DFT results

cubic Ru₆Hf₂C (111) surface (Fm3̄m), 9.1 Å film / DFT-PBEsol / DOS near E_F (about ±0.2 eV): 1.181 states/eV per atom
Th3P4-type Pa₃As₄, neutral As vacancy (VAs), 28-atom cell / rMS-RPBEl / DOS near E_F (about ±0.4 eV): 1.714 states/eV per atom
1T-tin diselenide (P3̄m1) / B3LYP / calculated width of the largest electronic gap close to E_F: 1.641 eV / calculated HOMO-LUMO gap: 1.641 eV [experiment: band gap = 1.0 eV (CdI2 type (C6), indirect)]
Ta4WC5 (C2/m), (100) surface, 4.5 Å film / DFT-PBEsol / surface energy per unit area: 3.65 J m-2
Gd2V2O7 (P-1), neutral Gd vacancy (site 1 of 2), 44-atom cell / r2SCAN0 (remark: not the ground state) / calculated HOMO-LUMO gap: 2.140 eV / total spin moment m_s of the cell: 54 Bohr magnetons / maximum spin magnetic moment on a single atom: 6.954 Bohr magnetons
cubic SnRhZrLi (110) surface (F4̄3m), 6.8 Å film / DFT-PBEsol / vacuum work function: 3.39 eV
trigonal Zr₅Te₆ (P3̄m1), K-for-Zr substitution (KZr) (site 1 of 4), 1 in 15 / r2SCAN+SOC (remark: doubtful: it includes the strain energy of another functional's geometry) / substitution energy: 1.52 eV
rhombohedral Cu₂PdSc₄Mg (112̄0) surface (R3̄m), 4.7 Å film / HSE12s (remark: doubtful: it includes the strain energy of another functional's geometry) / surface energy per unit area: 1.20 J m-2
orthorhombic Ga₈Au₄Re₃Mn (Fmm2) / DFT-r2SCAN (remark: doubtful: it includes the strain energy of another functional's geometry) / MnAuGa₂–ReAuGa₂ mixing energy (Pmma endmembers as reference): -24.44 meV per atom
orthorhombic Ca₂GeP₂ (100) surface (Cmc2₁), 5.7 Å film / MACE-MPA-0 (machine-learned potential) / surface energy per unit area: 0.70 J m-2
tetragonal Al₂Rh₄FeMn (P4/mmm), Ag-for-Rh substitution (AgRh), 1 in 16 / DFT-r2SCAN / unit cell dimension a: 4.250 Å / length of lattice vector c: 6.009 Å / ⟨d⟩ from the doped site to its 8 NNs: 2.653 Å / lattice volume change on a per-atom basis: 1.003 %
monoclinic ReOF₂ (C2/m), 2D slab, 1 layer / r2SCAN+rVV10 / calculated band gap E_g: 0.00 eV
tetragonal SnCr₈ (I4/mmm) / PET-OMat-S (machine-learned potential) / volume: 12.6 Å3/atom
Mo2Al (P-3m1), (10-11) surface, 8.8 Å film / r2SCAN+SOC (remark: doubtful: it includes the strain energy of another functional's geometry) / surface energy per unit area: 2.53 J m-2
orthorhombic IrNb₈ (010) surface (Fmmm), 9.7 Å film / DFT-PBEsol / surface energy per unit area: 2.98 J m-2
trigonal PbClI (P3m1), 2D slab, 4 layers / DFT-HSE06 (remark: doubtful) / IP: 6.80 eV
monoclinic Al₂PdPt₈ (C2/m) / optB88-vdW / DOS near E_F (about ±0.4 eV): 0.704 states/eV per atom
trigonal Cu₄Sr₃As₄ (P3̄m1) / optB86b-vdW / DOS near E_F (about ±0.4 eV): 0.374 states/eV per atom
La2Pd4Zn3In (P-4m2), neutral Pd vacancy (site 2 of 3), 30-atom cell, from the pure elements / r2SCAN+SOC (remark: doubtful: it includes the strain energy of another functional's geometry) / formation energy: 1.29 eV
hexagonal Al₂Pt₃Sc (P6₃/mmc) / HSE12s / DOS near E_F (about ±0.4 eV): 0.207 states/eV per atom
rhombohedral Y₅La₃S₈ (R3̄m) / HSEsol / DOS near E_F (about ±0.4 eV): 0.417 states/eV per atom
Sm-type lithium (0001) surface, 14.9 Å film / BLYP (remark: doubtful: it includes the strain energy of another functional's geometry) / surface energy per unit area: 0.36 J m-2
MgPd4Zn2Ga (P4/mmm) / r2SCAN+SOC / DOS near E_F (about ±0.4 eV): 0.298 states/eV per atom
chalcopyrite copper aluminum disulfide, Cr-for-Al substitution (CrAl), 1 in 10 / PBEsol+SOC / total spin moment m_s of the cell: 3 Bohr magnetons / maximum spin magnetic moment on a single atom: 2.939 Bohr magnetons / magnitude of the largest atomic orbital magnetic moment: 0.009 Bohr magnetons